Computed values

At the MACE-MPA-0 (machine-learned potential) level, AuRhGeSeS3 (C2/m, monoclinic) shows a bulk modulus K of 85 GPa.
At the SevenNet-l3i5 (machine-learned potential) level, V5MoRu2C2N2 (C2, monoclinic) shows a highest Γ-point phonon frequency of the simulation cell of 807.8 cm^-1 and an energy relative to the composition-weighted average of Mo3RuCN and V3RuCN in their Imm2 forms of 11.37 meV per atom.
At the r²SCAN level, neutral interstitial arsenic in Ga6NP2As3 (C2, monoclinic) (36-atom host supercell) (remark: doubtful) shows a net magnetic moment of the simulation cell (spin only) of 0.360 Bohr magnetons and a largest on-site spin moment of 0.107 Bohr magnetons.
At the PBEsol+DMFT level, a cobalt-on-iron substitution (next to 8 Fe) in D03-ordered triiron aluminide (substitution level 1/24) shows a maximum dynamically screened moment of a d shell in the paramagnetic state of 2.299 Bohr magnetons and a max. d-shell μ_inst of 2.600 Bohr magnetons.
At the GGA-PBEsol level, a (010)-oriented ZrVS4 surface (Pc, monoclinic) (6.0 Å thin film) shows a net magnetization of 0.17 μB/atom.
According to r2SCAN+SOC, the (110) surface of ZrTiCu (I4mm) (8.6 Å film) has a work function φ of 3.86 eV.
At the TM level, Sc2IrO6 (P42/mnm, tetragonal) (remark: doubtful: it includes the strain energy of another functional's geometry) shows an enthalpy of formation of -2.22 eV atom⁻¹.
According to r²SCAN, Sr2Mg2Zn3AuGa4 (Cm, monoclinic) has a cell volume per atom of 20.8 Å^3/atom.
At the GGA-PBEsol level, Zr2Ta2Rh (I4/mmm, tetragonal) shows a bulk modulus K of 167 GPa.
According to GGA-PBEsol, LaScNi2Ga2 (P-3m1) has a near-Fermi-level density of states (DOS, window half-width ≈ 0.2 eV) of 0.783 states/eV per atom, a Hill shear modulus of 19.13 GPa, an E_VRH of 53.78 GPa, a single-crystal elastic constant C11 of 170.9 GPa, a single-crystal elastic constant C12 of 98.09 GPa and a single-crystal elastic constant C13 of 57.84 GPa.
At the r2SCAN-L level, Sc2PTe2 (R-3m, rhombohedral) shows a near-Fermi-level density of states (DOS, window half-width ≈ 0.2 eV) of 0.496 states/eV per atom.
According to DFT-LDA, the (11-20) surface of Ti6GaC (R-3) (7.7 Å film) (remark: doubtful: it includes the strain energy of another functional's geometry) has an E_surf of 2.27 J/m².
At the r²SCAN level, a manganese-on-iron substitution in L12 Fe3Ge (substitution level 1/24) shows a near-Fermi-level density of states (DOS, window half-width ≈ 0.4 eV) of 0.480 states/eV per atom, a degree of spin polarisation around E_F of -2.37 %, a net magnetic moment of the simulation cell (spin only) of 62.21 Bohr magnetons and a largest on-site spin moment of 3.085 Bohr magnetons.
At the GGA-PBEsol level, a (101)-oriented Ti4NbGa3 surface (I4/mcm, tetragonal) (4.5 Å thin film) shows a near-Fermi-level density of states (DOS, window half-width ≈ 0.2 eV) of 1.122 states/eV per atom and a largest on-site spin moment of 0.000 Bohr magnetons.
At the HSEsol level, Ti substituting for Nb in TaNbRu4Rh2 (P4/mmm) (1 in 4) shows a near-Fermi-level density of states (DOS, window half-width ≈ 0.4 eV) of 0.736 states/eV per atom.
According to r²SCAN, the (001) surface of ScHf4N4 (I4/m) (6.7 Å film) has a near-Fermi-level density of states (DOS, window half-width ≈ 0.2 eV) of 0.453 states/eV per atom.
According to r2SCAN+SOC, a (110)-oriented TaPt2 surface (I4/mmm, tetragonal) (4.8 Å thin film) has a work function φ of 4.81 eV.
According to AM05, RbKPtTe2 (Imm2) (remark: doubtful) has a m_e* of 0.40 m0.
At the r²SCAN level, a neutral manganese antisite on the lithium site (site 1 of 2) in Li2MnZrSe4 (P2/m, monoclinic) (32-atom host supercell) (remark: not the ground state) shows a near-Fermi-level density of states (DOS, window half-width ≈ 0.4 eV) of 0.120 states/eV per atom, a degree of spin polarisation around E_F of -26.75 %, a net magnetic moment of the simulation cell (spin only) of 24.2 Bohr magnetons and a largest on-site spin moment of 4.524 Bohr magnetons.
At the r²SCAN level, a hydrogen-on-oxygen substitution (site 2 of 3) in ZrMoO5 (C2/c, monoclinic) (substitution level 1/20) shows a net magnetic moment of the simulation cell (spin only) of 1 Bohr magnetons.
According to r2SCAN+D3(BJ), a (010)-oriented Li3AlGa2O6 surface (Cm, monoclinic) (13.8 Å thin film) has an ionization potential (IP) of 6.13 eV.
At the rVV10 level, an atomically thin sheet of Pt3TaTeSe7 (Pm, monoclinic) (thickness 1 layer) shows a cleavage energy E_cl of 0.47 J/m².
According to vdW-DF, a neutral Sc-on-Ni antisite in ScNi2Au (P4/mmm) (32-atom cell, from the pure elements) (remark: doubtful: it includes the strain energy of another functional's geometry) has a formation enthalpy of 1.51 eV.
At the r²SCAN level, the (10-10) surface of CsMgBr3 (P63/mmc) (13.1 Å film) shows an ionization potential (IP) of 6.05 eV.